GeWO4 [Pnna, #52] / r2SCANh / calculated minimum direct energy gap 2.32 eV / bandgap calculated with spin–orbit coupling (SOC) 2.25 eV / mass per unit volume 6.80 g cm⁻³ / E_hull (compound itself excluded from the hull) 78 meV/atom
KOsBeH7 [P21] / r²SCAN / calculated minimum direct energy gap 4.58 eV
(ClF6)(BF4) [P4/n] / HSE06 / calculated minimum direct energy gap 2.38 eV
Y2Zr4O11 [Cm] / HSE06 / calculated minimum direct energy gap 5.81 eV / bandgap calculated with spin–orbit coupling (SOC) 5.63 eV